Computed values

HSE06-D3(BJ)//r²SCAN+rVV10 with a CCSD(T) cluster correction predicts that the etch step (*O)SiF3 + CH3F(g) → *OCH3 + SiF4(g) (CH3F breaking the last Si-O back bond; once the site has reacted with 2 HF) on low-cristobalite SiO₂(101) carrying 4.9 single silanol (≡Si–OH) sites per nm² (1.63 nm² supercell) (remark: r2SCAN+rVV10 missed its lab check on barriers; a higher saddle may lie on the way; the saddle covers only a later part of the step) has an activation barrier (from the adsorbed state) of 2.85 eV and a transition-state energy (relative to the separated reactants) of 2.51 eV.
r²SCAN+rVV10 gives the reaction Si3H8(g) → Si2H5* + SiH3* (dissociative adsorption) at the two atoms of one dimer (bare Si and bare Si) on otherwise Cl-covered Si(001)-2×1 (2.36 nm² cell) (remark: this method missed its lab check on barriers) an activation barrier (from the adsorbed state) of 0.38 eV, a transition-state energy (relative to the separated reactants) of -0.37 eV, a reverse barrier of 2.39 eV and an overall barrier (largest rise from any state to a later one) of 0.38 eV.